DFT results

## gaseous CHBrI2⁻, doublet, anion of: bromodiiodomethane
ωB97X-D3(BJ) results
largest ∠Br–C–I: 114 degrees
smallest angle subtended at carbon by its hydrogen and iodine neighbours: 96 degrees
largest ∠H–C–I: 109 degrees
angle between two C–I bonds: 114 degrees